With r²SCAN+rVV10, we obtain for the (221) surface of ZrCu2Zn (Fm-3m) a work function Φ of 3.6 eV. With r2SCAN, we obtain for the (112) surface of Ca<sub>2</sub>MgIr<sub>2</sub> (Immm) a work function Φ of 3.5 eV. Calculations on the (331) surface of Heusler Cu2ZrAl (Fm-3m) with r²SCAN+rVV10 yield a work function Φ of 4.0 eV. With r²SCAN+rVV10, we obtain for the (011) surface of Y<sub>3</sub>Os<sub>8</sub>B<sub>6</sub> (Fmmm) a work function Φ of 4.2 eV.